DFT results

rhombohedral ZrHgSe₂ in R3̄m by r2SCAN+rVV10 => Vzz at the Zr nucleus -2.55 ×10²¹ V/m², asymmetry parameter of the electric field gradient at Zr 0.00, Zr quadrupolar coupling constant CQ (absolute value) 10.9 MHz, highest pure quadrupole resonance frequency of zirconium 3.26 MHz, Vzz at the Se nucleus 2.10 ×10²¹ V/m², asymmetry parameter of the electric field gradient at Se 0.00
monoclinic C₈H₁₆CuIN₄S₂ in C2/c by r2SCAN+SOC => spin-orbit-induced spin splitting in the valence band 0.00 meV, valence-band spin-splitting strength αv 0.00 eV Å, spin splitting of the conduction band 0.00 meV, SOC-induced spin-splitting parameter α (conduction band) 0.00 eV Å